{"formula": "rhombohedral Ga3InSe2Te2", "sg": "R3m", "case": "under biaxial strain of -0.5% in the (0001) plane", "xc": "DD-r2SCANH+SOC", "theoretical minimum direct band gap [eV]": 0.930}
{"formula": "aluminium antimonide (AlSb)", "experiment": "a = 6.15 Å, density = 4.218 g/cm³ (sphalerite)", "xc": "r2SCAN", "lattice parameter along the a axis [Å]": 6.177, "crystallographic density D_x [g/cm³]": 4.191, "average nearest-neighbour interatomic distance [Å]": 2.675, "average distance from Al to its 4 nearest neighbors [Å]": 2.675}
{"formula": "Pd5Ni", "sg": "P4/mmm", "xc": "MACE-MPA-0 (machine-learned potential)", "remark": "without LO-TO splitting", "highest optical phonon frequency at Γ [cm-1]": 221}
{"formula": "tetragonal FeIr3", "sg": "P4/mmm", "case": "under biaxial strain of +1.5% in the (001) plane", "xc": "LDA", "magnetic moment [μB/atom]": 0.00}
{"formula": "monoclinic AlAs3NSb3", "sg": "Cm", "xc": "LDA", "V/N [Å3/atom]": 23.7}
{"formula": "trigonal CaO3Sr2", "sg": "P-3m1", "case": "under biaxial strain of +1% in the (0001) plane", "xc": "rigid-ion Morse (force field)", "V/N [Å3/atom]": 15.9}
{"formula": "CuSiO3", "sg": "R-3", "xc": "PBEsol", "electronic DOS in a window of about ±0.2 eV centered on the Fermi energy [states/eV per atom]": 0.544, "spin polarisation in the vicinity of the Fermi level [%]": -99.65, "maximum local spin moment [μ_B]": 0.631}
{"formula": "monoclinic Ag2CdS4Sn", "sg": "Pm", "case": "ε_[100] = +4.5%, uniaxial", "xc": "LDA", "frequency of the lowest Γ-point optical mode (negative values denote imaginary frequencies) [cm-1]": 24.96}
{"formula": "monoclinic K2N9Na", "sg": "C2/m", "xc": "vdW-DF3-opt2", "electron effective mass [mₑ]": 1.21}
{"formula": "Hf2TiAl", "sg": "Fm-3m", "xc": "HSE06", "theoretical E_gap [eV]": 0.00}
{"formula": "Ta2In", "sg": "I4/mmm", "case": "on the lattice of V2In", "xc": "HSE06", "frequency of the lowest Γ-point optical mode (negative values denote imaginary frequencies) [cm-1]": 191.3}
{"formula": "orthorhombic PdSn2", "sg": "Pnnm", "xc": "PBEsol", "bulk modulus [GPa]": 89}